Calculated properties

compound; symmetry; theory; remark; enthalpy of formation [eV/atom]
SnGePb; Imm2; SCAN; doubtful: it includes the strain energy of another functional's geometry; 0.13
antiperovskite Mn3AlN; Pm-3m; optB88-vdW; doubtful: it includes the strain energy of another functional's geometry; -0.45
Pb2CeWS6; P4/mmm; DFT-PBE; doubtful: it includes the strain energy of another functional's geometry; -0.48
ordered MnTe0.5Se0.5; R-3m; DFT-PBEsol; doubtful; -0.13
Pb2CGe; P3m1; optB88-vdW; doubtful: it includes the strain energy of another functional's geometry; 1.01
Ti3Co3Ge2Si; P-62m; DFT-r2SCAN; doubtful: it includes the strain energy of another functional's geometry; -0.63
CoRuSi2; P4/mmm; DFT-PBEsol; -; -0.58
Sb2GaP2As; P3m1; DFT-PBEsol; doubtful: it relaxed to a cell whose proportions differ from the given one's by over 8%; 0.16
Y2O2Te; I4/mmm; DFT-PBE; -; -2.98
SrPd5; P6/mmm; DFT-PBE; doubtful: it includes the strain energy of another functional's geometry; -0.33
Mg2Zn3O5; R3m; DFT-PBE; -; -1.89
Sr2BiTaO6; Pmm2; SevenNet-0 (machine-learned potential); -; -2.48
Cd4SSe3; Pm; SevenNet-0 (machine-learned potential); -; -0.63
Ba2Sc4ZrNbO12; Pm; DFT-PBEsol; -; -3.21
CuSbTe2; P-4m2; DFT-PBEsol; -; 0.10
Ga2Al2B3As7; I-4m2; DFT-PBEsol; -; -0.04